Computed values

Zr₂Sb(101) surface in I4/mmm, tetragonal, outermost layer Zr, subsurface Zr and Sb and, on the other side, outermost layer Zr, subsurface Sb; r2SCAN meta-GGA; average surface energy: 1.68 J m-2; average isotropic surface stress (positive = tensile): 1.0 N/m
TbMgCo₄(111) surface in F4̄3m, cubic, outermost layer Tb, subsurface 3 Co and, on the other side, outermost layer Co, subsurface Mg; r2SCAN meta-GGA; average surface energy: 1.69 J m-2; average isotropic surface stress (positive = tensile): 2.9 N/m
TmBe₁₃(100) surface in Fm3̄c, cubic, outermost layer Tm, subsurface 2 Be and, on the other side, outermost layer 2 Be, subsurface 2 Be and 5 Be; r2SCAN meta-GGA; average surface energy: 2.43 J m-2; average isotropic surface stress (positive = tensile): 1.2 N/m
Cu₂CdSiTeSe₃(110) surface in Cm, monoclinic, outermost layer a half layer of Cd, subsurface Te and, on the other side, outermost layer a half layer of Cd, subsurface Se; r2SCAN meta-GGA; average surface energy: 0.45 J m-2; average isotropic surface stress (positive = tensile): 0.0 N/m
Sr₂CaSnTe₄(101̄) surface in P2/m, monoclinic, outermost layer SrSnTe₂, subsurface SrCaTe₂ and, on the other side, outermost layer SrCaTe₂, subsurface SrSnTe₂; r2SCAN+rVV10; average surface energy: 0.41 J m-2; energy of occupied surface states above the valence band maximum: 0.27 eV; average isotropic surface stress (positive = tensile): 0.5 N/m
LaMnNiGe₂(103) surface in I4̄m2, tetragonal, outermost layer a half layer of Mn, subsurface Ge and, on the other side, outermost layer a half layer of Mn, subsurface Ni; r2SCAN meta-GGA; average surface energy: 1.18 J m-2; average isotropic surface stress (positive = tensile): 1.5 N/m
SrMn₂(PO₄)₂(100) surface in P1̄, triclinic, outermost layer SrMn, subsurface O, O, O, O and MnPO₃ and, on the other side, outermost layer Sr, subsurface Mn; r2SCAN+U; average surface energy: 0.75 J m-2; energy of occupied surface states above the valence band maximum: 0.34 eV; average isotropic surface stress (positive = tensile): -0.1 N/m
Sr3MnN4 in P1, (001) surface, ending in Sr over Sr and Sr and, on the other side, ending in SrN over N; r2SCAN meta-GGA; average surface energy: 0.85 J m-2; average isotropic surface stress (positive = tensile): 0.4 N/m
DyAu₃Al₇(0001) surface in R3̄c, rhombohedral, outermost layer Dy, subsurface 3 Al and, on the other side, outermost layer 3 Al, subsurface Au₃Al; r2SCAN meta-GGA; average surface energy: 1.64 J m-2; average isotropic surface stress (positive = tensile): 1.3 N/m
CaPdIn4 in Cmcm, (010) surface, ending in 2 In over In and, on the other side, ending in In over Ca; r2SCAN meta-GGA; average surface energy: 0.83 J m-2; average isotropic surface stress (positive = tensile): 0.6 N/m
Ba₂AgMoO₆(201̄) surface in C2/m, monoclinic, outermost layer BaO₂, subsurface O and, on the other side, outermost layer Ag, subsurface BaO₂; r2SCAN meta-GGA; average surface energy: 0.70 J m-2; average isotropic surface stress (positive = tensile): 0.4 N/m
TiCr2 in Fd-3m, (100) surface, ending in Ti over 2 Cr and, on the other side, ending in 2 Cr over Ti; r2SCAN meta-GGA; average surface energy: 3.36 J m-2; average isotropic surface stress (positive = tensile): 2.5 N/m
Sc₂SeS(0001) surface in R3m, rhombohedral, outermost layer Sc, subsurface S and, on the other side, outermost layer Se, subsurface Sc; r2SCAN meta-GGA; average surface energy: 1.48 J m-2; average isotropic surface stress (positive = tensile): 0.2 N/m
ZrCoGa in P-62m, (11-21) surface, ending in CoGa over ZrGa2 and, on the other side, ending in 2 Co over 2 Zr; r2SCAN meta-GGA; average surface energy: 1.90 J m-2; average isotropic surface stress (positive = tensile): 1.6 N/m
Cu₂HgGeTeSe₃(111̄) surface in Cm, monoclinic, outermost layer Hg, subsurface Se and, on the other side, outermost layer Se, subsurface Cu and Se; r2SCAN+rVV10; average surface energy: 0.58 J m-2; average isotropic surface stress (positive = tensile): 0.8 N/m
Ag2GaSbTe4 in Fmm2, (001) surface, ending in half a plane of Ag over 2 Te; r2SCAN+rVV10; average surface energy: 0.31 J m-2; average isotropic surface stress (positive = tensile): 0.1 N/m
Ti₂NbBi(100) surface in P4/mmm, tetragonal, outermost layer 2 Ti, subsurface NbBi and, on the other side, outermost layer NbBi, subsurface 2 Ti; r2SCAN meta-GGA; average surface energy: 1.78 J m-2; average isotropic surface stress (positive = tensile): 1.4 N/m
Ag₂Ga₂Te₃S(111̄) surface in C2, monoclinic, outermost layer GaTe, subsurface Te and, on the other side, outermost layer S, subsurface Ga; r2SCAN+rVV10; average surface energy: 0.43 J m-2; average isotropic surface stress (positive = tensile): 0.7 N/m
ErCu₄Au(111) surface in F4̄3m, cubic, outermost layer 3 Cu, subsurface Au and, on the other side, outermost layer Er, subsurface Cu; r2SCAN meta-GGA; average surface energy: 1.57 J m-2; average isotropic surface stress (positive = tensile): 1.7 N/m
Cu₂CdSiS₄(103) surface in I4̄2m, tetragonal, outermost layer Cu, subsurface S and, on the other side, outermost layer S, subsurface Si; r2SCAN meta-GGA; average surface energy: 0.57 J m-2; average isotropic surface stress (positive = tensile): 0.2 N/m
TaCr₂(100) surface in Fd3̄m, cubic, outermost layer a half layer of Ta, subsurface 2 Cr; r2SCAN meta-GGA; average surface energy: 3.75 J m-2; average isotropic surface stress (positive = tensile): 3.5 N/m
Sc₂Rh₅AlB₂(100) surface in P4/mbm, tetragonal, outermost layer Sc, subsurface Rh and, on the other side, outermost layer B, subsurface Rh; r2SCAN meta-GGA; average surface energy: 2.45 J m-2; average isotropic surface stress (positive = tensile): 1.5 N/m
Fe₂CuGe₂(010) surface in Pmma, orthorhombic, outermost layer CuGe, subsurface Fe₂Ge and, on the other side, outermost layer Fe₂Ge, subsurface CuGe; r2SCAN meta-GGA; average surface energy: 1.45 J m-2; average isotropic surface stress (positive = tensile): 1.0 N/m
Nb5Ge3 in I4/mcm, (112) surface, ending in Nb over 4 Ge and, on the other side, ending in Ge over 2 Nb; r2SCAN meta-GGA; average surface energy: 2.02 J m-2; average isotropic surface stress (positive = tensile): 2.6 N/m